## TiCl4 adsorbed on Al-terminated Al3Ti(110) precovered with 7.1 CH3 per nm², 1.4 nm² cell
rev-vdW-DF2 results
remark: the layer has a lower arrangement that the search missed; the layer is metastable
d_max(Ti-Cl) within the adsorbate: 2.19 Å